Formula, Space group, Theory, Total magnetic moment per atom [Bohr magnetons per atom]
Cu2 F10 Mn1 Ni2, "P4₂/mnm, no. 136", HSE06, 0.00
As4 Ba2 Na1 Sn2, "C2/m, no. 12", r²SCAN, 0.00
B2 F8 K1 Rb1, "R3̄m, no. 166", r²SCAN, 0.00
Bi2 S2 Se1, "Pnma, no. 62", r2SCAN+rVV10, 0.00